Computed values

- Al4SbPAs2 in Pm: DFT (PBEsol) electron effective mass m* 0.29 mₑ